Simulation summary

Formula, Symmetry, System, Theory, Calculated smallest valence-to-conduction band gap at the same k-point [eV]
Ca3NSb, Pm-3m, +2.4% strain applied along the [001] axis, HSE, 1.058